Simulation summary

We ran r2SCAN+rVV10 on the etch step (*O)3Si(OH) + HCl(g) + H2O(g) → (*O)3SiCl + H2O(g) + H2O(g) (HCl replacing OH, with H2O as the proton's relay) on α-cristobalite SiO₂(101) with 4.9 ≡Si-OH per nm² (one OH per surface Si bearing it) (surface area of 1.63 nm² per cell) and found that its zero-point correction to the joint adsorption energy of both molecules before they react is 0.25 eV and its zero-point contribution to the reaction energy with reactants and products both at infinite separation is 0.04 eV.